Within LAK, B2PSb (R3m) (remark: without LO-TO splitting) is found to have a highest-frequency Γ mode without LO–TO splitting of 766 1/cm.